First-principles data

1. ordered WTe0.25S1.75, 2D sheet: DFT-PBEsol enthalpy of mixing from the two-dimensional end members WTe2 and WS2 of the same structure type -2.231 meV atom⁻¹
2. W3TeS5, sheet: PET-OMat-S (machine-learned potential) (remark: doubtful: the cell and its end members may not have kept one structure) enthalpy of mixing from the two-dimensional end members WTe2 and WS2 of the same structure type 5.69 meV atom⁻¹